{"formula": "Ca2Cu(PO4)2", "sg": "C2/m", "xc": "r2SCAN+U", "EFG tensor eigenvalue V_zz for Ca [×10²¹ V/m²]": -3.28, "quadrupole asymmetry parameter for calcium": 0.52, "Ca quadrupolar coupling magnitude [MHz]": 3.24, "highest ν_NQR(Ca) [MHz]": 0.675, "EFG tensor eigenvalue V_zz for Cu [×10²¹ V/m²]": -8.73, "quadrupole asymmetry parameter for copper": 0.16}
{"formula": "Rb2AgCl2F2", "sg": "I4/mmm", "xc": "r2SCAN", "EFG tensor eigenvalue V_zz for Rb [×10²¹ V/m²]": 2.44, "quadrupole asymmetry parameter for rubidium": 0.00, "Rb quadrupolar coupling magnitude [MHz]": 7.87, "highest ν_NQR(Rb) [MHz]": 3.94, "EFG tensor eigenvalue V_zz for Ag [×10²¹ V/m²]": 4.30, "quadrupole asymmetry parameter for silver": 0.00}
{"formula": "bischofite (MgCl2·6H2O)", "xc": "r2SCAN+rVV10", "EFG tensor eigenvalue V_zz for Mg [×10²¹ V/m²]": 0.141, "quadrupole asymmetry parameter for magnesium": 0.15, "Mg quadrupolar coupling magnitude [MHz]": 0.678, "highest ν_NQR(Mg) [MHz]": 0.202, "EFG tensor eigenvalue V_zz for Cl [×10²¹ V/m²]": 2.27, "quadrupole asymmetry parameter for chlorine": 0.05}
{"formula": "intermetallic FeNi2Rh", "sg": "I-4m2", "xc": "r2SCAN", "EFG tensor eigenvalue V_zz for Fe [×10²¹ V/m²]": -3.21, "quadrupole asymmetry parameter for iron": 0.00, "EFG tensor eigenvalue V_zz for Rh [×10²¹ V/m²]": 0.74, "quadrupole asymmetry parameter for rhodium": 0.00}